DFT results

| crystal | symmetry | method | result |
|---|---|---|---|
| ordered Hf0.5Zr1.5Bi | Cmmm, #65 | r²SCAN | electron occupation of the 6p subshell per bismuth atom 3.5; occupied Bi 6p band centre relative to EF -3.61 eV |
| NbPd15Sn4 | P4/mmm, #123 | r²SCAN | NN Nb–Pd separation 2.75 Å; dNN(Pd–Pd) 2.75 Å; NN Pd–Sn separation 2.78 Å |
| Ga2MgPd4 | Cc, #9 | r²SCAN | EFG tensor eigenvalue Vzz for Mg -0.86 ×10²¹ V/m²; magnesium electric field gradient (EFG) asymmetry parameter 0.41; magnitude of the Mg quadrupole coupling constant 4.13 MHz; highest nuclear quadrupole resonance frequency of magnesium 1.20 MHz |
| CaIO2Sb | P21/m, #11 | r²SCAN | energy separation ΔE to the next valence band 0.42 eV |